Relaxed structures from a DFT study of Al(CH3CH(CH2)CH3)3 adsorbed on Al-terminated θ-CuAl2(001) precovered with 1.6 Me-amd per nm²

They can include metastable forms and reference structures, such as a clean host or a free molecule. Learned potentials proposed many of the starting structures, and made any amorphous part.

A slab (Al80C12Cu30H27N6), relaxed in rev-vdW-DF2 with the first 60 atoms held:
155
Lattice="13.5152 0 0 0 13.5152 0 0 0 27.5" pbc="T T F"
Al 2.275 0.068 6
Al 5.474 0.428 6
Al 13.447 2.275 6
Al 3.131 2.635 6
Al 7.681 2.771 6
Al 10.88 3.131 6
Al 5.338 4.978 6
Al 8.537 5.338 6
Al 13.087 5.474 6
Al 2.771 5.834 6
Al 10.744 7.681 6
Al 0.428 8.041 6
Al 4.978 8.177 6
Al 8.177 8.537 6
Al 2.635 10.384 6
Al 5.834 10.744 6
Al 10.384 10.88 6
Al 0.068 11.24 6
Al 8.041 13.087 6
Al 11.24 13.447 6
Cu 0 0 7.218
Cu 9.461 1.352 7.218
Cu 5.406 2.703 7.218
Cu 1.352 4.055 7.218
Cu 10.812 5.406 7.218
Cu 6.758 6.758 7.218
Cu 2.703 8.109 7.218
Cu 12.164 9.461 7.218
Cu 8.109 10.812 7.218
Cu 4.055 12.164 7.218
Al 3.987 0.924 8.435
Al 7.186 1.284 8.435
Al 11.736 1.419 8.435
Al 1.419 1.779 8.435
Al 9.393 3.627 8.435
Al 12.591 3.987 8.435
Al 3.627 4.122 8.435
Al 6.826 4.482 8.435
Al 1.284 6.33 8.435
Al 4.482 6.69 8.435
Al 9.033 6.826 8.435
Al 12.232 7.186 8.435
Al 6.69 9.033 8.435
Al 9.889 9.393 8.435
Al 0.924 9.529 8.435
Al 4.122 9.889 8.435
Al 12.096 11.736 8.435
Al 1.779 12.096 8.435
Al 6.33 12.232 8.435
Al 9.529 12.591 8.435
Cu 0 0 9.653
Cu 9.461 1.352 9.653
Cu 5.406 2.703 9.653
Cu 1.352 4.055 9.653
Cu 10.812 5.406 9.653
Cu 6.758 6.758 9.653
Cu 2.703 8.109 9.653
Cu 12.164 9.461 9.653
Cu 8.109 10.812 9.653
Cu 4.055 12.164 9.653
Al 2.261 0.096 10.812
Al 13.462 2.292 10.84
Al 3.111 2.643 10.785
Al 7.668 2.811 10.787
Al 10.916 3.136 10.819
Al 5.333 4.999 10.826
Al 8.524 5.328 10.787
Al 13.107 5.493 10.783
Al 2.789 5.841 10.805
Al 10.761 7.674 10.827
Al 0.461 8.033 10.834
Al 4.982 8.162 10.847
Al 8.222 8.524 10.798
Al 2.61 10.378 10.778
Al 5.822 10.724 10.78
Al 10.407 10.901 10.809
Al 0.091 11.223 10.774
Al 7.995 13.107 10.796
Al 11.242 13.447 10.798
Al 5.429 0.453 10.876
Cu 0.044 0.018 12.149
Cu 9.434 1.394 12.119
Cu 10.835 5.367 12.142
Cu 6.763 6.77 12.108
Cu 8.143 10.83 12.11
Cu 3.999 12.235 12.148
Cu 5.399 2.735 12.153
Cu 1.335 4.116 12.15
Cu 2.764 8.081 12.164
Cu 12.228 9.451 12.152
Al 12.43 7.089 12.944
Al 3.627 1.089 13.029
Al 11.746 1.548 12.964
Al 9.122 3.73 13.009
Al 3.663 4.294 12.966
Al 6.675 9.092 13.028
Al 4.186 9.948 13.015
Al 1.664 11.776 12.997
Al 12.061 11.76 13.044
Al 7.151 1.232 13.058
Al 9.04 6.831 13.085
Al 9.901 9.323 13.064
Al 6.321 12.246 13.077
Al 9.578 12.616 13.063
Al 12.647 4.104 13.307
Al 1.102 1.976 13.433
Al 6.583 4.642 13.384
Al 1.498 6.31 13.373
Al 4.603 6.807 13.357
Al 0.917 9.19 13.421
N 0.592 2.124 15.325
N 12.726 4.013 15.262
N 6.232 4.906 15.294
H 11.351 5.589 15.262
N 1.631 6.528 15.32
N 5.043 6.924 15.268
N 0.813 8.725 15.33
H 1.56 0.269 15.426
H 2.196 4.515 15.414
H 3.788 8.59 15.437
H 13.25 10.517 15.445
H 6.774 2.896 15.499
C 13.336 3.032 15.943
C 5.763 5.998 15.918
C 11.866 4.948 15.991
C 1.234 7.628 15.978
C 4.549 8.069 16.035
C 1.093 0.991 16.113
C 6.734 3.803 16.12
C 2.087 5.372 16.095
C 0.211 9.799 16.129
H 5.346 8.801 16.255
H 7.758 3.982 16.496
H 11.091 4.435 16.585
H 3.073 5.548 16.56
H 0.286 0.467 16.65
H 12.446 5.609 16.661
H 0.961 10.361 16.715
H 1.871 1.295 16.837
H 12.945 9.424 16.81
H 1.37 5.082 16.88
H 6.068 3.589 16.972
H 4.079 7.763 16.985
C 13.113 2.906 17.431
C 6.053 6.195 17.389
C 1.23 7.64 17.491
H 12.274 2.216 17.629
H 6.267 7.25 17.599
H 6.915 5.601 17.709
H 0.481 2.501 17.937
H 12.863 3.868 17.891
H 1.921 6.904 17.911
H 0.221 7.412 17.877
H 1.505 8.63 17.875
H 5.192 5.904 18.015
